Formula; Symmetry; Method; Remark; Magnetic moment per atom [Bohr magnetons per atom]
GaCu₂Te₃; No. 9; r2SCAN+rVV10; -; 0.00
Cu₇Ag₁₆NaP₈S₃₂; No. 82; r2SCANh; -; 0.00
Ti7GeNb8Sb8O48; P1; r2SCANh; -; 0.00
Sr2SnO4; P42/ncm; HSE; -; 0.00
Bi₆Y₁₇LuO₃₆; No. 1; r2SCANh; -; 0.00
Sn₂Pd₅Mn₃; No. 166; r²SCAN; -; 0.86
ZnSe; -; r²SCAN; -; 0.00
Hf₂C; No. 227; r²SCAN; -; 0.00
Cr₇Ca₈TlF₄₀; No. 2; r2SCAN+U; the magnetic order is undecided; 0.05
Ta₉Ni₂S₆; No. 189; r²SCAN; -; 0.00
AgPd₇; No. 225; r²SCAN; -; 0.25
CdCu₂SiTe₂Se₂; No. 42; r2SCAN+rVV10; -; 0.00
TlBi; P21/m; r2SCAN+rVV10; -; 0.00
BeW₂B; No. 38; r²SCAN; -; 0.00
NiTi₂Si₂; No. 127; r²SCAN; -; 0.00
Ni5GeSi; P63cm; r²SCAN; -; 0.00
Pd₉Si₂; No. 62; GGA-PBEsol; -; 0.00
Mo₃Ta₃N₄; No. 99; r²SCAN; -; 0.00
Cd₃Mg₁₂BaTe₁₆; No. 217; HSEsol; -; 0.00
La4ZrN4; P-3m1; r²SCAN; -; 0.00
CdCu₂SiSe₄; No. 121; r²SCAN; -; 0.00
PdFeSb₆; No. 12; r2SCAN+rVV10; -; 0.00
Pb7Ti8GeO32; Fmm2; HSE; -; 0.00
Sr₂Si₅N₈; No. 31; r²SCAN; -; 0.00
kappa-phase Mo₄Hf₉Ge; -; r²SCAN; -; 0.00
Mn3Ni5; P4/mmm; r²SCAN; -; 0.74
Cs2Te3; Cmc21; r2SCAN+rVV10; -; 0.00
BiSb2Te3; P-3m1; LDA; -; 0.00
Zr₂AsTe₂; No. 166; r2SCAN+rVV10; -; 0.00
Cd₅TeS₄; No. 119; r²SCAN; -; 0.00
AgSrAsO₄; No. 62; HSE; -; 0.00
ZrBa₄N₄; No. 2; r2SCAN+rVV10; -; 0.00